DFT results

compound; symmetry; functional; result
VCeLaN4; No. 63; r²SCAN; "color coordinate L* 69; CIELAB a* 2; CIELAB b* 1; chroma in the CIE L*a*b* colour space 2"
PdRhHf2; No. 12; r²SCAN; "color coordinate L* 77; CIELAB a* -2; CIELAB b* 5; chroma in the CIE L*a*b* colour space 5"
SnPd4Zr; No. 65; r²SCAN; "n(Zr 4d) per atom summed over filled states 2.8; occupied Zr 4d band center relative to the Fermi level -2.80 eV; n(Pd 4d) per atom summed over filled states 9.3; occupied Pd 4d band center relative to the Fermi level -3.06 eV; n(Sn 5s) per atom summed over filled states 1.3; occupied Sn 5s band center relative to the Fermi level -8.26 eV"
La3BC2Br2; No. 62; r²SCAN; "occupied C 2p band center relative to the Fermi level -3.27 eV; n(Br 4p) per atom summed over filled states 5.3; occupied Br 4p band center relative to the Fermi level -5.43 eV"
Pd3NiMg4; No. 166; r²SCAN; "shortest Mg–Pd bond length 2.66 angstrom; shortest Mg–Ni bond length 2.67 angstrom"
Mg4YLa; No. 216; r²SCAN; density of states at the Fermi level 0.99 per eV per atom
zircon-type VLuO4; -; r²SCAN; "average Bader volume per Lu atom 11.4 Å^3; average Bader volume per V atom 7.4 Å^3; average Bader volume per O atom 14.4 Å^3"
GaAu4Cu2Sb; No. 166; r²SCAN; volume 17.2 Å^3/atom
GdVO8Se2; No. 11; r²SCAN; CBM effective mass 2.70 m0
Al2GaMg; No. 123; r²SCAN; ΔEf 0.00 eV/atom
Hg2Ca; No. 191; r²SCAN; "ε″ (interband, 0.5 eV) 33; ε″ (interband, 0.75 eV) 22; ε″ (interband, 1 eV) 10; ε″ (interband, 1.25 eV) 20; ε″ (interband, 1.5 eV) 36; ε″ (interband, 2 eV) 16"
NpSeBr9; P21/m; r2SCAN+rVV10; spontaneous magnetization 0.064 T
AlZn3Sc3; No. 44; r²SCAN; "n(Sc 3d) per atom summed over filled states 2.0; occupied Sc 3d band center relative to the Fermi level -1.40 eV; n(Zn 3d) per atom summed over filled states 9.9; occupied Zn 3d band center relative to the Fermi level -7.29 eV; n(Al 3p) per atom summed over filled states 3.0; occupied Al 3p band center relative to the Fermi level -2.55 eV"
CrIn2F4; No. 139; r2SCAN+U; "spontaneous magnetization 0.37 T; spin polarisation at the Fermi level 37 %"
YbCu3Mn4O12; Im-3; r2SCAN+U; "average Bader volume per Yb atom 11.6 Å^3; average Bader volume per Cu atom 9.3 Å^3; average Bader volume per Mn atom 6.7 Å^3; average Bader volume per O atom 10.3 Å^3"
SnLa2O5; No. 62; r2SCAN shifted to the HSE06 gap; "direct absorption onset at α = 1 μm⁻¹ 4.89 eV; calculated energy difference ΔE (absorption onset minus band gap) 0.45 eV; direct absorption onset at α = 10 μm⁻¹ 5.35 eV; α_direct at λ = 589 nm 0.00 per μm; photovoltaic efficiency limit of a 0.5 μm film from direct optical transitions 0.0 %"